Simulation summary

derived from G0W0@r2SCAN run on AlWO₄ (space group C2/m, #12), start: r²SCAN finished: calculated absolute deviation of the G₀W₀ quasiparticle gap from 1.7 eV = 1.01 eV
derived from G0W0@r2SCAN run on ZnGeAsP (space group I2₁2₁2₁, #24), start: r²SCAN finished: calculated absolute deviation of the G₀W₀ quasiparticle gap from 1.7 eV = 0.04 eV